- pseudomorphic titanium on niobium (100): PBEsol (remark: the same calculation in r2SCAN+rVV10 missed its lab check on wetting) differential formation energy per atom of monolayer 1, unstrained bulk metal reference (wetting if negative) -0.53 eV, formation energy per atom of monolayer 2 relative to the unstrained bulk metal 0.19 eV, formation energy per atom of monolayer 3 relative to the unstrained bulk metal 0.08 eV, energy per unit area to cover the bare substrate with one monolayer taken from the bulk metal -0.80 J m⁻², average energy per atom to desorb the whole first monolayer as free atoms 6.36 eV, energy change per atom on swapping the first monolayer with the substrate's outermost layer 0.63 eV
- amorphous oxide with a metal composition of In:Ga:Zn = 1:3:2, O atom (bonded to 3 Ga; 3.54 Å from the defect) at interstitial H (charge -1; as H on metal; nearest metals Ga at 1.6 Å, Zn at 1.8 Å, Ga at 3.0 Å, Ga at 3.3 Å and Zn at 3.4 Å): r²SCAN (remark: not checked against measurements; a learned potential made the glass; usually not the lowest form at this charge; without the cell's charged background, about 0.2 eV higher per unit of positive charge; with the core hole its sign may differ) O 1s XPS binding energy shift (initial-state approximation) referenced to the mean of all O sites in the defect-free film -0.19 eV, change in the atom's initial-state O 1s binding energy on introducing the defect -0.31 eV